Calculated properties

Within PBE+U, Gd6Zn23Ge [Fm-3m, cubic] is found to have a net magnetic moment of 1.46 μB/atom. Ti2Ta2NbNi5 [P4/mmm, tetragonal] was studied in DFT (PBEsol), where its formation energy equals -0.24 eV/atom.